Computed values

Formula	Case	Functional	Remark	Defect formation energy of the 0 charge state for EF at the valence band edge [eV]	Defect formation energy of the -1 charge state for EF at the valence band edge [eV]	Defect formation energy of the -2 charge state for EF at the valence band edge [eV]	Formation energy with the Fermi level at midgap [eV]
rhombohedral yttrium oxyfluoride	gadolinium substitutional on yttrium, in the growth that favours it most, with chemical potentials relative to the elements of 0 eV for Gd and -0.2 eV for Y	r²SCAN with HSE06 band edges	the guest's 4f shell is frozen; not checked against measurements	0.03	6.23	12.54	0.03